Computed values

formula; symmetry; case; theory; remark; work function φ [eV]
FeGa2Al6; -; slab cut parallel to the (10-10) plane, with a thickness of about 12 Å, orientation given in the ordered crystal's own axes; SOGGA; -; 4.30
(1 1 0) YScPd2 surface; Fm-3m; 9.5 Å thick film; vdW-DF3-opt1; -; 3.44
(0 1 0) AuAg5Zn6 surface; Cmmm; 19.7 Å thick film; r²SCAN+D3(BJ); -; 4.63
(1 0 0) Ru2Si surface; C2/m; 4.9 Å thick film; r²SCAN; -; 4.09
(10-10) TiAl2 surface; P63/mmc; 13.2 Å thick film; r²SCAN+rVV10; -; 4.15
(1 0 0) CaPdAgSi2 surface; I-4m2; 10.5 Å thick film; HSEsol; -; 4.17
B5As3Sb2; C2; (100) surface, 3.9 Å film; DFT-LDA; doubtful; 4.84
(11-20) BaAg2 surface; P6/mmm; 12.0 Å thick film; HSE12; -; 2.82
(1 0 0) MgAuCu2 surface; I4/mmm; 5.8 Å thick film; HSEsol+SOC; doubtful: the k-mesh, or the interpolation on it, may be too coarse; 4.25
(1 0 0) Sc2Pd2Sn surface; P4/mbm; 11.2 Å thick film; r²SCAN+SOC; -; 3.37
(1 1 0) Nb2VMo surface; F-43m; 8.9 Å thick film; HSEsol; -; 4.64
(0 1 0) La5IrGa2 surface; Pbam; 18.1 Å thick film; GGA-PBEsol; -; 2.76
(1 1 0) ScHfAu4 surface; P4/mmm; 7.5 Å thick film; r²SCAN; -; 4.43
(1 1 0) Z-phase NbCrN surface; -; 6.4 Å thick film; mBEEF; -; 3.73
(1 0 0) Co2PtNi8 surface; C2/m; 18.4 Å thick film; HSE; -; 4.02
VCo3Ni4; I4/mmm; (100) surface, 8.6 Å film; BEEF-vdW; doubtful; 4.75
(0 1 0) La2FeCoCGe2 surface; Cm; 8.0 Å thick film; DFT-LDA; -; 4.00
NbVMn2; -; slab cut parallel to the (110) plane, ~10 Å thick, outermost Mn replaced by Fe; HSE; -; 4.61
In6GaBi2; -; (001) film, about 8 Å thick (on the ordered crystal's own axes), with Hg for the outermost In; BLYP; -; 4.01
HfWO4; -; slab cut parallel to the (100) plane, ~10 Å slab cut parallel to {110} of the tetragonal parent structure, with Se occupying the outermost O sites; GGA-PBEsol; -; 5.19
ScHf5C6; C2/m; (010) surface, 14.7 Å film; r²SCAN; -; 3.83
(1 1 0) CoNi2Sn4 surface; C2/m; 3.8 Å thick film; HSE; doubtful; 4.52
(1 1 0) HfPdAgAl surface; F-43m; 9.1 Å thick film; MS-PBEl; -; 4.01
(0 0 1) VSn surface; I4/mmm; 22.3 Å thick film; DFT-LDA; -; 4.61
(1 0 0) TaSiP surface; P4/nmm; 10.2 Å thick film; r²SCAN+SOC; -; 4.64
(1 1 0) CaLaS2 surface; P4/mmm; 11.5 Å thick film; r²SCAN+SOC; -; 1.81
(0 1 0) La2RuFeSi4 surface; Amm2; 10.5 Å thick film; r²SCAN; doubtful; 3.59
MgY2S3; -; slab cut parallel to the (100) plane, slab thickness ca. 8 Å, Miller indices {110} in the underlying cubic lattice, Sc substitution at the outermost Y positions; GGA-PBEsol; -; 3.17
MgPtPdAl; F-43m; (110) surface, 4.4 Å film; HISS; -; 4.26
(10-10) Nb6FeAs2 surface; P-62m; 18.3 Å thick film; GGA-PBEsol; -; 4.17
(1 1 0) MgZrPdAg surface; F-43m; 9.3 Å thick film; HSE; -; 3.77
(0 0 1) AgZn4 surface; C2/m; 16.5 Å thick film; r²SCAN+SOC; -; 4.19